Relaxed structures from a DFT study of these cases:
- Hf in place of one Ni atom in the top plane of the ferromagnetic Ni(111) surface
- Hf in place of one Ni atom 2.0 Å below the ferromagnetic Ni(111) surface
- Hf in place of one Ni atom 4.0 Å below the ferromagnetic Ni(111) surface

They can include metastable forms, forms that only their symmetry keeps from distorting, and reference structures, such as a clean host or a free molecule. Many lattices were held, and may come from another functional. Learned potentials proposed many of the starting structures, and made any amorphous part.

A slab (1 Hf and 53 Ni atoms, net moment 28.4 μB), relaxed in rev-vdW-DF2 with the first 18 atoms held:
54
Lattice="7.4071 0 0 -3.7035 6.4147 0 0 0 23.6" pbc="T T F"
Ni 0 1.425 5.5
Ni 2.469 1.425 5.5
Ni 4.938 1.425 5.5
Ni -1.234 3.564 5.5
Ni 1.234 3.564 5.5
Ni 3.703 3.564 5.5
Ni -2.469 5.702 5.5
Ni 0 5.702 5.5
Ni 2.469 5.702 5.5
Ni 1.234 0.713 7.516
Ni 3.704 0.713 7.516
Ni 6.172 0.713 7.516
Ni 0 2.851 7.516
Ni 2.469 2.851 7.516
Ni 4.938 2.851 7.516
Ni -1.234 4.989 7.516
Ni 1.234 4.989 7.516
Ni 3.704 4.989 7.516
Ni 0.001 0.002 9.534
Ni 2.469 0 9.532
Ni 4.937 0.002 9.534
Ni -1.235 2.139 9.541
Ni 1.233 2.137 9.534
Ni 3.705 2.136 9.534
Ni -2.467 4.277 9.534
Ni -0.002 4.277 9.534
Ni 2.469 4.276 9.525
Ni 1.234 3.564 11.539
Ni 3.703 3.564 11.538
Ni 2.468 5.703 11.538
Ni -0.002 1.427 11.57
Ni 2.469 1.424 11.556
Ni 4.939 1.427 11.569
Ni -1.235 3.563 11.57
Ni -2.468 5.703 11.556
Ni -0.002 5.703 11.556
Ni 2.468 2.86 13.547
Ni 1.241 4.986 13.547
Ni 3.696 4.986 13.547
Ni 1.23 0.716 13.586
Ni 3.707 0.716 13.586
Ni 6.172 0.72 13.605
Ni -0.006 2.849 13.606
Ni 4.943 2.849 13.605
Ni -1.235 4.986 13.586
Ni 2.469 0.001 15.597
Ni 1.274 2.133 15.577
Ni 3.662 2.134 15.577
Ni -2.485 4.316 15.576
Ni 0.015 4.316 15.577
Ni 2.468 4.277 15.552
Ni -3.679 6.383 15.576
Ni 1.209 6.383 15.577
Hf -1.235 2.139 15.921

A slab (1 Hf and 53 Ni atoms, net moment 28.2 μB), relaxed in rev-vdW-DF2 with the first 18 atoms held:
54
Lattice="7.4071 0 0 -3.7035 6.4147 0 0 0 23.6" pbc="T T F"
Ni 0 1.425 5.5
Ni 2.469 1.425 5.5
Ni 4.938 1.425 5.5
Ni -1.234 3.564 5.5
Ni 1.234 3.564 5.5
Ni 3.703 3.564 5.5
Ni -2.469 5.702 5.5
Ni 0 5.702 5.5
Ni 2.469 5.702 5.5
Ni 1.234 0.713 7.516
Ni 3.704 0.713 7.516
Ni 6.172 0.713 7.516
Ni 0 2.851 7.516
Ni 2.469 2.851 7.516
Ni 4.938 2.851 7.516
Ni -1.234 4.989 7.516
Ni 1.234 4.989 7.516
Ni 3.704 4.989 7.516
Ni -1.235 2.14 9.533
Ni 1.242 2.143 9.517
Ni 3.695 2.143 9.517
Ni -2.468 4.277 9.541
Ni -0.002 4.277 9.541
Ni 2.468 4.267 9.517
Ni -3.702 6.414 9.533
Ni -1.235 6.413 9.541
Ni 1.232 6.414 9.533
Ni 0.017 1.436 11.528
Ni 4.918 1.436 11.527
Ni 2.468 5.681 11.528
Ni 2.468 1.429 11.552
Ni -1.235 3.558 11.572
Ni 1.237 3.562 11.553
Ni 3.699 3.562 11.552
Ni -2.475 5.705 11.572
Ni 0.004 5.705 11.572
Ni 1.27 0.711 13.592
Ni 3.665 0.711 13.592
Ni 0.014 2.885 13.593
Ni 2.468 2.851 13.585
Ni 4.92 2.885 13.592
Ni -1.236 4.99 13.596
Ni 1.212 4.959 13.593
Ni 3.723 4.959 13.592
Hf 6.171 0.713 13.722
Ni 1.215 2.128 15.581
Ni 3.721 2.128 15.581
Ni -2.467 4.278 15.599
Ni -0.004 4.278 15.6
Ni 2.468 4.298 15.581
Ni -1.235 6.412 15.599
Ni -1.235 2.181 15.778
Ni -3.667 6.394 15.778
Ni 1.197 6.394 15.779

A slab (1 Hf and 53 Ni atoms, net moment 28.3 μB), relaxed in rev-vdW-DF2 with the first 18 atoms held:
54
Lattice="7.4071 0 0 -3.7035 6.4147 0 0 0 23.6" pbc="T T F"
Ni 0 1.425 5.5
Ni 2.469 1.425 5.5
Ni 4.938 1.425 5.5
Ni -1.234 3.564 5.5
Ni 1.234 3.564 5.5
Ni 3.703 3.564 5.5
Ni -2.469 5.702 5.5
Ni 0 5.702 5.5
Ni 2.469 5.702 5.5
Ni 1.234 0.713 7.516
Ni 3.704 0.713 7.516
Ni 6.172 0.713 7.516
Ni 0 2.851 7.516
Ni 2.469 2.851 7.516
Ni 4.938 2.851 7.516
Ni -1.234 4.989 7.516
Ni 1.234 4.989 7.516
Ni 3.704 4.989 7.516
Ni 1.234 2.141 9.546
Ni -1.21 2.153 9.506
Ni 3.677 2.154 9.506
Ni 0.001 4.276 9.546
Ni 2.466 4.276 9.546
Ni 1.234 6.386 9.506
Ni 2.472 0.003 9.565
Ni 7.403 0.002 9.565
Ni 4.938 4.273 9.565
Ni 0.04 1.423 11.6
Ni 2.425 1.423 11.6
Hf 4.936 1.426 11.621
Ni -1.218 3.602 11.6
Ni 1.233 3.564 11.583
Ni 3.684 3.602 11.6
Ni -2.47 5.703 11.608
Ni -0.025 5.668 11.6
Ni 2.491 5.668 11.6
Ni -0.008 2.849 13.618
Ni 2.473 2.849 13.618
Ni 1.232 4.997 13.618
Ni 1.232 0.705 13.658
Ni 3.666 0.694 13.717
Ni 6.205 0.694 13.717
Ni 4.936 2.892 13.717
Ni -1.244 4.994 13.658
Ni 3.709 4.994 13.658
Ni 1.232 2.142 15.628
Ni -0.001 4.277 15.628
Ni 2.464 4.276 15.628
Ni -1.23 2.144 15.671
Ni 3.693 2.144 15.67
Ni -2.472 4.297 15.705
Ni -3.69 6.407 15.706
Ni -1.254 6.407 15.706
Ni 1.231 6.407 15.671
